Calculated properties

| Crystal | Functional | Remark | Result |
|---|---|---|---|
| orthorhombic LaRh(010)/tetragonal Ba2CaWO6(112) interface | r2SCAN+rVV10 | this method failed a lab check: work of separation | work of separation per unit area 1.13 J m⁻² |
| hexagonal Tc(0001)/hexagonal Re(0001) interface | r2SCAN+rVV10 | - | work of separation per unit area 5.96 J m⁻²; shortest distance across the interface 2.75 Å; contact potential -0.366 eV |
| cubic SrTe(100)/rhombohedral Ba3As2O8(01-12) interface | r2SCAN+rVV10 | - | work of separation per unit area 0.549 J m⁻²; shortest distance across the interface 2.48 Å; interface dipole barrier 1.16 eV |
| hexagonal NbSi2(0001)/hexagonal Ru(0001) interface | r2SCAN+rVV10 | - | work of separation per unit area 5.50 J m⁻²; shortest distance across the interface 2.36 Å; contact potential -1.18 eV |
| tetragonal CaHCl(001)/cubic InP(100) interface | r2SCAN+rVV10 | - | work of separation per unit area 0.207 J m⁻²; shortest distance across the interface 3.01 Å; interface dipole barrier -0.398 eV |
| cubic CsF(110)/orthorhombic Ba2ZnSb2(010) interface | r2SCAN+rVV10 | - | work of separation per unit area 0.520 J m⁻²; shortest distance across the interface 2.52 Å; interface dipole barrier -2.36 eV |
| Fm-3m ZrO2(110) on F-43m ZnTe(110) | r2SCAN+rVV10 | - | work of separation per unit area 0.758 J m⁻²; shortest distance across the interface 1.86 Å; interface dipole barrier -1.72 eV |
| cubic ZrB12(111)/hexagonal HfB2(10-11) interface | r2SCAN+rVV10 | - | work of separation per unit area 4.29 J m⁻²; shortest distance across the interface 1.74 Å; contact potential 1.71 eV |
| rhombohedral KNdTe2(10-14)/orthorhombic BaCl2(100) interface | r2SCAN+rVV10 | - | work of separation per unit area 0.706 J m⁻²; shortest distance across the interface 2.75 Å; interface dipole barrier -0.541 eV |
| body-centered tetragonal In(110)/hexagonal MgB2(10-10) interface, fit 3 | r2SCAN+rVV10 | - | work of separation per unit area 1.62 J m⁻²; shortest distance across the interface 2.32 Å; contact potential -0.666 eV |
| cubic FeCo(110)/cubic Fe(110) interface | r2SCAN+rVV10 | - | work of separation per unit area 5.96 J m⁻²; shortest distance across the interface 2.45 Å; contact potential -0.0314 eV |
| rock-salt LiH(100)/monoclinic Bi2In4S9(100) interface | r2SCAN+rVV10 | - | work of separation per unit area 0.143 J m⁻²; shortest distance across the interface 2.63 Å; interface dipole barrier -0.420 eV |